Within PBEsol, trigonal Cd5HgSe6 (P3m1) is found to have a lattice constant a of 4.308 Å, a lattice constant c of 21.09 Å, a density of 6.055 g/cm³ and a mean distance to the nearest neighbour of 2.636 Å.
rhombohedral InGa2AlO6 (R3) was studied in LDA, where its lattice constant a equals 5.036 Å, its lattice constant c equals 13.51 Å, its density equals 6.335 g/cm³, its mean distance to the nearest neighbour equals 1.921 Å, its shortest distance from Ga to its first shell of neighbours equals 1.907 Å and its longest distance from Ga to its first shell of neighbours equals 2.103 Å.
orthorhombic WMoO6 (Pmc21) (+1% biaxial strain in the (001) plane) was studied in rev-vdW-DF2, where its lattice constant a equals 3.777 Å, its lattice constant b equals 3.880 Å, its lattice constant c equals 13.96 Å, its density equals 6.099 g/cm³, its mean distance to the nearest neighbour equals 1.790 Å and its shortest distance from O to its first shell of neighbours equals 1.678 Å.
Within PBE+U, Li2FeC2O6 (P21/c) is found to have a lattice constant a of 5.239 Å, a lattice constant b of 7.528 Å, a lattice constant c of 8.040 Å and a β of the conventional cell of 112.0 °.
Within PBEsol, cubic CoPdCuIn (F-43m) (at 4 GPa) is found to have a lattice constant a of 6.051 Å, a density of 10.30 g/cm³, a mean distance to the nearest neighbour of 2.620 Å and a mean distance from the Cu site to its 8 nearest neighbours of 2.620 Å.
tetragonal La2CuVO6 (P4/mmm) was studied in PBEsol, where its lattice constant a equals 3.779 Å, its lattice constant c equals 8.074 Å, its density equals 7.032 g/cm³ and its mean distance to the nearest neighbour equals 2.041 Å.
Within PBEsol, trigonal Hg2SSe (P3m1) (+1% uniaxial strain along [0001]) is found to have a lattice constant a of 4.238 Å, a lattice constant c of 7.032 Å, a density of 7.775 g/cm³, a mean distance to the nearest neighbour of 2.581 Å, a shortest distance from Se to its first shell of neighbours of 2.643 Å and a longest distance from Se to its first shell of neighbours of 2.674 Å.
Within PBEsol, monoclinic ZrTa2Nb3N6 (Cm) is found to have a lattice constant a of 12.17 Å, a lattice constant b of 2.985 Å, a lattice constant c of 7.557 Å, a density of 10.62 g/cm³, a mean distance to the nearest neighbour of 2.180 Å and a β of the conventional cell of 111.7 °.